Simulation summary

Crystal  Symmetry  Case  Method  Energy relative to the unstrained structure [meV per atom]  Uniaxial stress (tension positive) [GPa]
rhombohedral Rb2TeCl3Br3  R3m  +4.5% uniaxial strain along [11-20], other dimensions held  DFT-PBEsol  3.021  0.674